Computed values

Cs₂AgInBrCl₅ (I4mm) by GGA-PBE (remark: doubtful: it includes the strain energy of another functional's geometry) → ΔH_mix relative to Cs₂AgInCl₆ (Fm3̄m) and Cs₂AgInBr₆ (Fm3̄m) 3.046 meV atom⁻¹